Simulation summary

Within HSE, Ag2HgGeTe4 [Pmn21] is found to have a calculated Eg^dir of 0.320 eV.

Hf6RuRh [I4/mmm] was studied in GGA-PBEsol (remark: without LO-TO splitting), where its ω_max(Γ) equals 153 cm^-1.

Within SCAN+rVV10, Sr6TeS4Se [C2/m] (at 1 GPa) (remark: doubtful) is found to have a CBM effective mass of 0.40 m₀.

Zr2N2Te [No. 164] (-0.75% strain applied along the [11-20] axis) was studied in r²SCAN, where its average DOS within approximately ±0.2 eV of the Fermi level equals 0.110 states/eV per atom, its strain energy per atom equals 0.562 meV atom⁻¹ and its σ (uniaxial, tension positive) equals -1.340 GPa.

Within CAM-B3LYP, C5H3ClN2O2 [P1] (at 8 GPa) is found to have a calculated Eg^dir of 6.249 eV.

Within HSE, RhNi3Ag2 [No. 38] is found to have an average DOS within approximately ±0.2 eV of the Fermi level of 0.276 states/eV per atom, a near-EF spin polarization of -19.89 % and a maximum local spin moment of 1.006 μB.

Within r²SCAN, FeO [No. 139] (remark: not the ground state) is found to have a S-wave velocity of the polycrystalline material of 3.392 km s⁻¹ and a Debye temperature (elastic) of 527.3 K. In experiments on FeO (Fm-3m), the Debye temperature is 493 K (298 K, from elastic constants). In experiments on FeO (rock salt, Fm-3m), the transverse speed of sound is 3.06 km/s (polycrystal).

Within LAK, TaNb9 [P4/mmm] (+2% biaxial strain in the (001) plane) (remark: doubtful: the k-mesh, or the interpolation on it, may be too coarse) is found to have an average DOS within approximately ±0.2 eV of the Fermi level of 1.497 states/eV per atom.

Ti2Se3 [No. 11] was studied in GGA-PBEsol, where its E_form equals -1.2 eV atom⁻¹.

InS [No. 58] was studied in mBJ, where its strong-absorption onset (α = 10 μm⁻¹) equals 2.651 eV, its optical reflectivity at a wavelength of 589 nm equals 24.56 %, its refractive index n (λ = 589 nm) equals 2.965, its refractive index n (λ = 193 nm) equals 1.820 and its imaginary refractive index (193 nm) equals 1.802.

CO2 [No. 166] was studied in DD-PBE0, where its calculated energy band gap equals 12.0 eV.

Ti2Rh4Ni2B [No. 139] (-1% strain applied along the [110] axis) was studied in HSE, where its calculated energy band gap equals 0.0 eV.